{"formula": "α-cristobalite SiO2(101) with 4.9 single silanols per nm²", "case": "band of the bend of CH bonded to two C and Ru (mixed with the Si-O stretch of OH bonded to Ru and Si; the 5th highest in wavenumber of 5 such; 7 modes per cell) at the reacting site before the step O-Ru(C5H5)* + HCOOH → O-Ru(O2CH)* + CpH (earlier: RuCp2 binds at O-H and loses Cp as CpH), 1.6 nm² cell", "xc": "r2SCAN+rVV10", "remark": "not checked against measurements", "infrared intensity (per cell, field normal to the surface) [km/mol]": 74}
{"formula": "Si(110) surface with all other sites capped by H", "case": "band of the bend of GeH bonded to Ge and two Si (2 modes per cell) at the reacting site after the step BH3(g) → BH2* + H* (at two bonded surface atoms (bare Ge and bare Ge)), cell area 1.3 nm²", "xc": "r2SCAN+rVV10", "remark": "not checked against measurements; the product may have lower forms", "infrared intensity (per cell, field normal to the surface) [km/mol]": 0.0}